When AlBNP [No. 187] is calculated with PBE+D3(BJ), the lattice constant a is 3.158 Å, the lattice constant c is 6.518 Å, the density is 2.442 g/cm³ and the mean distance to the nearest neighbour is 1.823 Å.